Computed values

compound  space group  case  functional  remark  result
alpha-quartz silica  P3_221  zirconium–arsenic defect pair (Zr_Si–As_Si), charge 0, spin 1/2, about C1 symmetry, nucleus: Zr with 5 O at 1.92 to 2.84 Å, part of the defect, 3.25 Å from the atom with the most spin  PBEsol on HSE06 geometries  this charge is never the stable one; the isotropic part is numerically unsure by about 3 MHz; the isotropic part lacks core polarization  ⁹¹Zr Fermi contact term A_iso -2.04 MHz
an N vacancy with added O near the interface of Si3N4 on Si(001)  -  0.3 Å into the amorphous Si3N4 from interface 1  DFT-HSE06  one site in one model; one charge is only metastable; the defect moves or rebonds away from this site; includes a wider rearrangement of the stack; this method missed its lab check  0/-1 trap level above the silicon valence band edge 2.26 eV
gaseous Ti(MeCp)Cl3  -  name: trichloro(methylcyclopentadienyl)titanium  G0W0@ωB97X-D3(BJ)//ωB97X-D3(BJ)  not checked against measurements  vertical ionization energy from occupied level 7 (counted from the HOMO, degenerate levels as one) 13.4 eV; vertical ionization energy from occupied level 8 (counted from the HOMO, degenerate levels as one) 13.8 eV; vertical ionization energy from occupied level 9 (counted from the HOMO, degenerate levels as one) 14.2 eV; vertical ionization energy from occupied level 10 (counted from the HOMO, degenerate levels as one) 14.4 eV; vertical ionization energy from occupied level 11 (counted from the HOMO, degenerate levels as one) 14.7 eV; vertical ionization energy from occupied level 12 (counted from the HOMO, degenerate levels as one) 15.3 eV
aqueous conversion of [Ca(C4H4O6)(OH)(H2O)4]⁻ (distorted octahedral, singlet, ligand bound by 1 carboxyl O, protonated at alcohol O ×2) to [Ca(C4H3O6)(H2O)4]⁻ (capped trigonal prismatic, singlet, ligand bound by 1 alcohol O, 1 alcohol OH and 1 carboxyl O, protonated at coordinated alcohol O)  -  balanced by liquid water; ligand, in any protonation state: L-tartrate  PBE0-D3(BJ)/SMD//B3LYP-D4 with no outer waters  not checked against measurements  standard Gibbs free energy change at 25 °C 3.9 kJ mol⁻¹
bare monoclinic-phase HfO2 (001) substrate  -  C atom (bonded to F and 2 C, and to Hf of the surface) of intact adsorbed hexafluorobutadiene, surface coverage 0.95 nm⁻²  r²SCAN+rVV10  the surface is metastable, as it has a lower form; at best metastable, as a reacted form is lower; a bond of the surface opens  C–F bond length 1.43 angstrom; shortest C–C bond 1.45 angstrom; longest C–C bond length 1.51 angstrom; distance from adsorbate C to the bonded surface Hf atom 2.36 angstrom; Δz above the uppermost heavy atom of the adsorbate-free surface 1.0 angstrom
gaseous Ge(OH)(iPr-amd)  -  name: (N,N'-diisopropylacetamidinato)(hydroxo)germanium  binary-encounter-Bethe (BEB) theory on Hartree-Fock orbitals with an ωB97M-V threshold  not checked against measurements  electron-impact total ionization cross section (TICS) at 8 eV 0.0262 Å²; electron-impact total ionization cross section (TICS) at 10 eV 0.727 Å²; electron-impact total ionization cross section (TICS) at 12 eV 1.55 Å²; electron-impact total ionization cross section (TICS) at 15 eV 3.63 Å²; electron-impact total ionization cross section (TICS) at 20 eV 9.48 Å²; electron-impact total ionization cross section (TICS) at 30 eV 18.7 Å²
abstraction reaction Al(C2H5)3 + O → Al(CH3CH)(C2H5)2 + OH in the gas phase  -  -  transition-state theory with Eckart tunneling on ωB97M-V//ωB97X-D3(BJ)  in ωB97M-V at 300 °C it's limited by collisions, so only an upper bound; overstated, as the saddle lies below the reactants; the pair may be trapped as a complex  log10 of the reaction efficiency k/k_coll at 100 °C in the high-pressure limit 0.0; log10 of the reaction efficiency k/k_coll at 200 °C in the high-pressure limit 0.0; log10 of the reaction efficiency k/k_coll at 300 °C in the high-pressure limit 0.0; log10 of the reaction efficiency k/k_coll at 400 °C in the high-pressure limit 0.0
HCOOH(ads) → COOH(ads) + H(ads) on acetylacetonate-covered Ir(111) (3.1 ligands/nm²)  -  1.61 nm² cell, acac: acetylacetonate  harmonic transition-state theory on r²SCAN+rVV10//rev-vdW-DF2  the same calculation in rev-vdW-DF2 missed its lab check on clean surfaces' barriers; the layer has a lower arrangement that the search missed; counts from the reactant's rearranged layer; the top may be too high, as its layer is in a higher form than the reactant's; the search may have missed a lower arrangement of the layer; any barrier to entering the layer is left out  base-10 logarithm of the reaction probability per incident gas molecule at 300 °C, if not blocked by the layer -1.2
amorphous Ga-Zn oxide (Ga:Zn = 1:1)  -  Zn atom (bonded to 4 O; 3.02 Å from the defect) at interstitial H (charge -1; as H on metal; nearest metals Zn at 1.6 Å, Ga at 2.1 Å, Ga at 2.4 Å, Zn at 3.0 Å and Zn at 3.1 Å)  DFT-r2SCAN  such values missed their lab check; a learned potential made the glass; usually not the lowest form at this charge  electric quadrupole interaction constant C_Q(⁶⁷Zn) 25.2 MHz; asymmetry parameter of the nuclear quadrupole interaction 0.66
a-InGaZnO (In:Ga:Zn = 2:1:2)  -  In atom (bonded to 6 O; 2.62 Å from the defect) at interstitial H (charge -1; as H on metal; nearest metals Zn at 1.6 Å, In at 2.1 Å, In at 2.6 Å, In at 3.0 Å and In at 3.4 Å)  DFT-r2SCAN  not checked against measurements; a learned potential made the glass; usually not the lowest form at this charge; without the cell's charged background, about 0.2 eV higher per unit of positive charge; with the core hole its sign may differ  initial-state indium 1s core-electron binding energy minus its mean value in the film without defects 0.51 eV; initial-state ΔBE(In 1s) vs. the same atom without the defect 0.09 eV
ordered Mg0.5Zn0.5O  Pmc2_1  phosphorus atom occupying an oxygen lattice site, ordered alloy, 2a site coordinated by 2 Mg and 2 Zn at an average distance of 1.98 Å, chemical potentials set to those of the pure elements  DFT-HSE06  an unsure finite-size correction; not checked against measurements  formation energy at the VBM for charge state +7 -3.56 eV
Ru-doped Σ7 (321)[-111] symmetric tilt grain boundary of bcc Mo  -  occupying Mo lattice sites, 1.08 solutes per nm²  PBEsol + Landauer transport  the same calculation in r2SCAN missed its lab check on pure metals' clean boundaries; may not be converged  increase in resistance-area product over the clean boundary 0.014 fΩ m²; RA product 0.752 fΩ m²; 1 − T̄ (T̄ = mean electron transmission probability) 48.1 %; Landauer conductance per unit area 0.6396 ×10¹⁵ S/m²
ZnO(0001) (wurtzite, hydroxylated, 5.6 bridging OH/nm²)  -  Cl atom (bonded to 2 Zn of the surface) of reacted Cl2 (split into Cl (on Zn) and Cl (on O and Zn)), surface coverage 0.92 nm⁻²  HSE06 ΔSCF on r²SCAN+rVV10 geometries  its lab check passed, but had no case like this; the slab has an unscreened polarization field; the slab's own field lowers the top's lines by roughly 0.2 eV against the substrate's; other products may be lower  Cl 2p3/2 core ionization energy (relative to the vacuum level of the surface with no adsorbate, calibrated using one experimental peak) 201.39 eV
gas-phase protolysis NbCp(CO)4 + N2H4 → Nb(NH2NH)(CO)4 + CpH  -  -  ωB97M-V//ωB97X-D3(BJ)  this method missed its lab check on transition metals' reaction enthalpies  ΔHr(T = 298 K) 143.3 kJ mol⁻¹; Gibbs free energy of reaction at 100 °C and 1 bar 136.0 kJ mol⁻¹; Gibbs free energy of reaction at 200 °C and 1 bar 134.0 kJ mol⁻¹; Gibbs free energy of reaction at 300 °C and 1 bar 131.9 kJ mol⁻¹; Gibbs free energy of reaction at 400 °C and 1 bar 129.8 kJ mol⁻¹
Sn-substituted InAlP2 (P-4m2, 6.25% of Al atoms replaced, dopant density 6.8×10²⁰ cm⁻³)  -  ordered-alloy model without spin-orbit coupling, periodic arrangement of neutral dopant atoms, undoped bulk r2SCAN cell dimensions  TASK on r²SCAN geometries  not checked against measurements  doped-to-undoped conduction band velocity ratio at the filling level for one electron per dopant, corrected for supercell band folding 1.04; conduction-band unfolding weight at the nominal Fermi energy for one electron per impurity 96 %; Sn character of the conduction band at the Fermi level corresponding to one electron per dopant 5.4 %; projected weight of the undoped conduction band on the atom to be replaced, at the level one electron per dopant would reach 1.0 %
Co-for-Si substitution at the coherent TiSi2(C54)(001)/O-terminated SiO2(α-quartz)(0001) interface  -  one solute atom per 0.59 nm², matched at 1:1 surface cells, rotated by 0.1°, SiO2 strained by -2.9% and -3.4%, with a the shortest axis and c the longest  DFT-PBEsol  the same calculation in r2SCAN missed its lab check; an idealized interface, with no sites tried inside the SiO2; may depend strongly on the coverage; the conductor would break within itself first; the fracture surfaces are metastable; the bare oxygen-rich face may have a lower form  solute-induced change in the work of separation per solute atom in the Rice-Wang model, solute on the TiSi2 side after fracture (negative = embrittling) -0.50 eV
hafnium silicate  I4_1/amd  lanthanum atom occupying a hafnium lattice site, charge +1, spin 1, about C1 symmetry, nucleus: Si with 4 O at 1.60 to 1.65 Å, 1.65 Å from the atom with the most spin, mean of 2 alike  r²SCAN on HSE06 geometries  the defect's images may have set the spin's place; the isotropic part lacks core polarization  Si-29 contact hyperfine constant 12.0 MHz; ²⁹Si anisotropic hyperfine parameter b (with A∥ = a + 2b) -0.34 MHz
layer of atomic F on the Si-terminated C49-TiSi2(021) surface  -  axes a < c < b, 9.8 F atoms/nm²  r²SCAN+rVV10 on rescaled rev-vdW-DF2 geometries  the same calculation in rev-vdW-DF2 missed its lab check on pure metals; the real surface would probably be partly covered by its own adatoms  average binding energy per F with μ_F = E(HF, g) − ½ E(H2, g), negative if exothermic -1.49 eV
hydroxylated TiO2 (anatase) (001), 4.7 terminal OH/nm^2  -  reaction O-H* + Si2Cl6 → O-Si(SiCl3)Cl2* + HCl (first ligand exchange; SiCl3 = trichlorosilyl), A = 1.28 nm² per surface cell  r²SCAN+rVV10  not checked against measurements; a more strongly bound state lies off this path  binding energy before reaction (negative if bound) -0.64 eV
aluminum nitride  -  gold atom occupying an aluminum lattice site, total spin moment of 2 μB in the 0 charge state and 1 μB in the -1 charge state  DD-r²SCAN  -  E(0/-1) - E_VBM 2.48 eV; E_CBM - E(0/-1) 4.16 eV
interstitial H in amorphous In-Y oxide (In:Y = 5:1)  -  -  DFT-HSE06  a learned potential made the glass; not checked against measurements; in r2SCAN it would probably ionise first at some sites  spread (1σ) over sites in the smallest single-hop diffusion barrier of H among the cations, charge state -1 0.34 eV
amorphous Ga-Zn oxide (Ga:Zn = 1:2)  -  metal atom (of those within 4 Å) whose 1s level changes most at interstitial H (charge +1)  LAK ΔSCF on r²SCAN geometries  not checked against measurements; a learned potential made the glass; some sites include a lasting rearrangement of the glass  1-standard-deviation spread of the Zn 2p XPS chemical shift over the 17 sites at which that atom is zinc 0.40 eV
reaction Hf(CH3)2Cp2* + H* → Hf(CH3)Cp2* + CH4* on Hf/N-terminated HfN(100)  -  -  optB88-vdW//rev-vdW-DF2  this method puts whole depositions too far uphill; an adsorbed state has a lower form, perhaps behind a barrier  reaction energy at infinite separation of the adsorbed species -0.47 eV
substitutional Cu on the Ru site at the RuAl(110)/Ti(0001) coincidence interface  -  solute on the most compressed Ru site, 1 solute per 1.26 nm², 10:18 surface-cell match, 5.3° rotation, Ti strained -2.2% and -4.2%  DFT-r2SCAN  not checked against measurements; an idealized interface, with no sites tried inside the Ti  segregation energy from substitutional solution in the RuAl bulk (negative when the solute is bound) 0.12 eV
Cd-Te bond breaking by HF(aq) in CdTe modeled as a Cd(OH)(H2O)2-TeH cluster  -  explicit solvation by 3 further H2O, 1 mol dm⁻³ etchant, mechanism in which the metal first coordinates the new ligand  LC-ωPBE-D3(BJ)/SMD//B3LYP-D4  this method missed its lab check; the change with temperature is unreliable; the metal has fewer neighbors than in many solids, so may react far more easily than its film; the metal may hold too few waters; ωB97M-V's barriers on metals are below measured ones  log10 of the reaction rate per bond in 1/s from the Eyring equation at 80 °C with 1 M etchant 2.9
magnesium oxide  -  nitrogen–gallium defect pair (N_O–Ga_Mg), charge -1, spin 1/2, about C4v symmetry, nucleus: N with 1 Ga at 1.90 Å and 5 Mg at 2.08 to 2.10 Å, part of the defect, 1.9 Å from the atom with the most spin  DD-PBE0 on HSE06 geometries  this charge is never the stable one  isotropic part of the nitrogen-14 hyperfine tensor 27.1 MHz; ¹⁴N anisotropic hyperfine constant b (A∥ = a + 2b) 3.58 MHz; quadrupolar coupling constant CQ for nitrogen-14 1.43 MHz; Voronoi spin population of the atom 0.066 electrons
4H-silicon carbide  P6_3mc  titanium–phosphorus defect pair (Ti_Si–P_Si), 4H polytype, charge 0, spin 1/2, on the quasi-cubic site of Si and the quasi-cubic site of Si, about C1 symmetry, nucleus: P with 4 C at 1.75 to 1.83 Å, part of the defect, 3.16 Å from the atom with the most spin  DD-PBE0 on HSE06 geometries  the isotropic part lacks core polarization  isotropic ³¹P hyperfine coupling constant 166 MHz; ³¹P anisotropic hyperfine coupling constant b (A∥ = a + 2b) 5.22 MHz
uncovered amorphous Al2O3 surface  -  one impact of a neutral 50 eV Ar atom, normal incidence, impact parameters 0.83 Å to O (1.5 Å deep) and 1.21 Å to Al (1.9 Å deep), slab at 0 K, depth measured from the topmost host atom, positive inward  r²SCAN molecular dynamics  one trajectory, not a mean; a learned potential made the glass  depth coordinate of the projectile at time 26.5 fs 1.39 angstrom; depth coordinate of the projectile at time 36.1 fs 1.89 angstrom; depth coordinate of the projectile at time 70.1 fs 2.96 angstrom; depth coordinate of the projectile at time 113.7 fs 4.12 angstrom; depth coordinate of the projectile at time 217.4 fs 4.67 angstrom; depth coordinate of the projectile at time 298.7 fs 4.54 angstrom
Sn substituting for Si at the (211) twin boundary in C11b WSi2  -  one solute atom per 0.85 nm²  DFT-r2SCAN  not checked against measurements  Rice-Wang ΔW_sep per solute, no solute migration to a better surface site after cleavage (< 0 embrittling) -0.50 eV; ΔW_sep per unit area, no solute redistribution after cleavage -0.09 J/m^2; surface segregation energy from a substitutional site in bulk WSi2, solute left at its as-cleaved site (negative if bound) -1.65 eV
cubic yttrium oxide  -  hafnium atom occupying an yttrium lattice site, on Y bonded to 6 O at 2.28 Å on average, magnetization 1 μB per cell at charge 0 and 0 μB per cell at charge -1, not the lowest-energy form at charge 0  DD-r²SCAN  a lower electronic state was found; the host also self-traps holes; such values missed their lab check  vertical emission energy for recombination of a valence band hole with the defect in charge state -1 4.86 eV
exit-channel complex of the gas-phase Ti(CH3)I3 + Al(CH3)3 → Ti(CH3)2I2 + Al(CH3)2I ligand exchange  -  2S+1 = 1  r²SCAN-D4//ωB97X-D3(BJ)  not checked against measurements  H(298 K) − ΣH(free reactants, 298 K) -30.8 kJ mol⁻¹
Si vacancy near the interface of nitrided SiO2 on Si(110)  -  2.7 Å into the Si from interface 1, Si coordination 4  DFT-HSE06  one site in one model; the defect moves or rebonds away from this site; its rebonding leaves an atom further out short of a bond  net spin magnetic moment in charge state 0 0.00 μ_B; d_min(Si–Si) across the vacancy, q = 0 2.35 angstrom